Simulation summary

intermetallic Mg2LaY3 (space group P4/mmm, #123) by DFT-LDA (remark: doubtful: it includes the strain energy of another functional's geometry) → energy of mixing ΔE_mix (reference states: MgLa2 and MgY2, both in space group P4/mmm) -4.364 meV per atom
intermetallic Mg4La5Y3 (space group I4/mmm, #139) by DFT-LDA (remark: doubtful: it includes the strain energy of another functional's geometry) → energy of mixing ΔE_mix (reference states: MgLa2 and MgY2, both in space group P4/mmm) -4.150 meV per atom